Q: What does HSE06 ΔSCF on r²SCAN geometries give for the (Sc_Ga–Li_i) defect complex in wurtzite gallium(III) nitride (#186) (charge +1, atom: Li with 3 N at 1.90 to 1.94 Å and 6 Ga at 2.29 to 2.42 Å, part of the defect) (remark: such values missed their lab check, which had only other elements)?
A: The core-level Li 1s binding-energy shift (relative to Li on Ga's site at charge -2) is 3.72 eV.

Q: What does r²SCAN ΔSCF give for the (Be_Ga–Li_i) defect complex in monoclinic gallia (charge 0, on the Ga site with 4 O at 1.84 to 1.87 Å, atom: Li with 4 O at 1.79 to 1.94 Å, 1 Ga at 2.26 Å and 1 Be at 2.27 Å, part of the defect) (remark: such values missed their lab check, which had only other elements)?
A: The core-level Li 1s binding-energy shift (relative to Li on Ga's site at charge -2) is 1.32 eV, the initial-state part of the Li 1s shift (relative to Li on Ga's site at charge -2) is 1.69 eV and the final-state (screening) part of the Li 1s shift (relative to Li on Ga's site at charge -2) is -0.37 eV.